DFT results

TaMnFe2OsGe (Cmc21) by r2SCAN+rVV10 => net moment 1.4 μB/atom
Ni3GaSi2 (P6/mmm) by DFT-r2SCAN => theoretical band gap 0.0 eV
monoclinic AlOs₃Tc₄ (#12) by DFT-r2SCAN => volume 14 Å³/atom
triclinic O₂₄Tc₅V₅ (#1) by DFT-HSE06 => energy of formation -1.9 eV/atom
V2Fe4SnGe (P4/mmm), double counting: fixed, bands: pbesol, kelvin: 600 by PBEsol+DMFT at 600 K with a fixed double counting, paramagnetic => paramagnet's gap by DMFT 0.0 eV, mass enhancement by DMFT 2.18, electronic heat capacity coefficient γ by DMFT, per formula unit 70.8 mJ/(mol K²), paramagnet's largest lasting local moment along one axis by DMFT 0.77 μB, largest instantaneous local moment along one axis by DMFT 1.85 μB
triclinic Bi₂O₆Sn (#2) by DFT-r2SCAN => bulk modulus 106 GPa
orthorhombic scandium borate (#63) by DFT-r2SCAN => density 3.30 g/cm³, energy above competing phases 34 meV/atom, cohesive energy 6.99 eV/atom; vs experimental value: ScBO3 (calcite type, R-3c): density = 3.45 g/cm³
orthorhombic As₄Ba₃Mo₂ (#62) by DFT-r2SCAN => energy of formation -0.8 eV/atom